DFT results

RPBE//rev-vdW-DF2 gives the reaction Rh(C2H4)2(acac)* → Rh(C2H4)2* + acac* on Rh(111) precovered with 10.2 Si per nm² (1.57 nm² cell, acac: acetylacetonate) (remark: the surface itself rearranges; a bond is so stretched that an adsorbate may be little more than its pieces; an adsorbed state may be short-lived; the saddle has no imaginary mode on a rigid slab; the top lies below the separated reactants or products) an activation barrier from the adsorbed reactant of -0.07 eV.